Computed values

| formula | case | functional | mean length of the O-W bonds to the surface [Å] | mean length of the C-W bonds to the surface [Å] | mean length of the F-W bonds to the surface [Å] | mean Bader charge of a molecule's largest adsorbed fragment [e] | change in the cell's dipole moment from the uninhibited surface (positive if its positive end points outward) [e Å] |
|---|---|---|---|---|---|---|---|
| clean tungsten (110) surface | inhibitor layer of hexafluoroacetylacetone (enol) (bound by Hhfac → C5HO2F6* + ½ H2), supercell area 1.48 nm², surface density 0.7 molecules per nm² | r2SCAN+rVV10 | 2.14 | 2.33 | 2.46 | -2.22 | -0.09 |